Computed values

Within hybrid DFT (HSE06), rhombohedral KNbSe3 (R-3) is found to have a theoretical Eg^dir of 1.765 eV.